An arsenic dopant on a silicon site next to a vanadium dopant on a silicon site in 4H-silicon carbide (on the hexagonal site of Si and the quasi-cubic site of Si, net spin 1 μB at charge +1 and 2 μB at charge 0) was studied in HISS (remark: such values missed their lab check), where its full width at half maximum of the emission band at 0 K for electron capture at charge +1 equals 0.46 eV and its luminescence band width at 0 K for capture of a hole by the defect with charge 0 equals 0.45 eV.

Within HSE06 hybrid DFT, a zinc dopant on an aluminum site next to an interstitial hydrogen atom in sapphire (alumina) (net spin 1 μB at charge -1 and 0 μB at charge -2) (remark: one charge is never the lowest (negative U); the pair isn't bound at some charges; such values missed their lab check) is found to have a luminescence band width at 0 K for capture of a hole by the defect with charge -2 of 0.77 eV.

Within r2SCAN meta-GGA, an osmium dopant on a titanium site in rutile (titanium dioxide) (net spin 3 μB at charge +1 and 2 μB at charge 0) (remark: depends on the cell's size; the host also self-traps holes; such values missed their lab check) is found to have a luminescence band width at 0 K for capture of a hole by the defect with charge 0 of 0.50 eV.

Mg on Si's site next to Si on N's site in β-Si3N4 in P63/m (on the N site with 3 Si neighbours at a mean 1.73 Å, net spin 0 μB at charge +1 and 1 μB at charge 0) was studied in HISS (remark: such values missed their lab check), where its full width at half maximum of the emission band at 0 K for electron capture at charge +1 equals 0.57 eV and its luminescence band width at 0 K for capture of a hole by the defect with charge 0 equals 0.56 eV.

Within HISS, a calcium dopant on a hafnium site next to an oxygen-site vacancy in monoclinic hafnium oxide (on the O site with 3 Hf neighbours at a mean 2.08 Å, net spin 1 μB at charge -1 and 0 μB at charge -2, in a metastable form at charge -2) (remark: the host also self-traps holes; such values missed their lab check) is found to have a luminescence band width at 0 K for capture of a hole by the defect with charge -2 of 0.50 eV.

Within HSE06 hybrid DFT, Sb on Zr's site in monoclinic ZrO2 in P21/c (net spin 0 μB at charge +1 and 1 μB at charge 0) (remark: one charge is never the lowest (negative U); the host also self-traps holes; such values missed their lab check) is found to have a luminescence band width at 0 K for capture of a hole by the defect with charge 0 of 0.57 eV.

Within DD-r2SCAN, bismuth on a lattice site next to platinum on a lattice site in diamond cubic silicon (net spin 1 μB at charge 0 and 0 μB at charge -1, in a metastable form at charge -1) (remark: the spin is unsure; such values missed their lab check) is found to have a full width at half maximum of the emission band at 0 K for electron capture at charge 0 of 0.08 eV and a luminescence band width at 0 K for capture of a hole by the defect with charge -1 of 0.08 eV.

Within HISS, a manganese dopant on a gallium site next to a nitrogen-site vacancy in wurtzite gallium nitride (net spin 5 μB at charge 0 and 4 μB at charge -1) (remark: such values missed their lab check) is found to have a luminescence band width at 0 K for capture of a hole by the defect with charge -1 of 0.41 eV.